Calculated properties

Crystal; Case; Method; Remark; Harmonic wavenumber [cm-1]
amorphous SiO2 slab bearing 4.1 OH per square nanometer of surface; loss peak (mostly the symmetric C-H stretch of CH3 bonded to N) in the infrared difference spectrum (after less before, reacting groups only, field normal to the surface, 20 cm-1 line width) of the step (O)2Hf(NEtMe)2* + H2O → (O)2Hf(NEtMe)(OH)* + HNEtMe (earlier: Hf(NEtMe)4 binds at O-H and loses NEtMe as HNEtMe, then the grafted group loses NEtMe as HNEtMe to another O-H), 1.5 nm² supercell; r2SCAN+rVV10; "such values missed their lab check in r2SCAN+rVV10; one small patch, and a learned potential made the glass; the product may have lower forms"; 2941
(2×1)-reconstructed Si(100) surface with each dimer atom capped by a single H; "band of the rock of CH3 bonded to C (mixed with the motion of the slab's own bonds; skeletal bend at Mo bonded to three N and Si; the 5th highest in wavenumber of 5 such; one mode per cell) at the reacting site after the step Si-H* + Mo(NtBu)2(NMe2)2 → Si-Mo(NtBu)2(NMe2)* + HNMe2, 1.2 nm² supercell"; PBEsol; "the product may have lower forms; less sure, as it couples to atoms that were held"; 343
NH2/NH-terminated β-Si3N4(0001) (6.0 NH2 nm⁻², 6.0 NH nm⁻²); "band of the Si-C stretch of CH3 bonded to Si (mixed with the skeletal bend at Si bonded to C and three N; symmetric Si-N stretch of NH bonded to two Si; the higher in wavenumber of 2 such; one mode per cell) at the reacting site after the step N-H* + SiMe2(NMe2)2 → N-SiMe(NMe2)2* + CH4, 1.5 nm² supercell"; rev-vdW-DF2; "such values missed their lab check in r2SCAN+rVV10; the product may have lower forms"; 735
clean Ru(0001) surface; band of the symmetric W-F stretch of F bonded to Ru and W (one mode per cell) at the reacting site before the step WF4* → WF3* + F* (earlier: WF6 dissociates at its bond to F, then the fragment gives F to the face), 1.0 nm² supercell; PBEsol; such values missed their lab check in r2SCAN+rVV10; 541